| crystal | space group | method | Fermi-level DOS projected onto Ba 5d orbitals (per eV per Ba atom) | Fermi-level DOS projected onto Sr 4d orbitals (per eV per Sr atom) | Fermi-level DOS projected onto Ni 3d orbitals (per eV per Ni atom) |
|---|---|---|---|---|---|
| BaSr3Ni2 | C2/m | r2SCAN+rVV10 | 0.79 | 0.55 | 0.49 |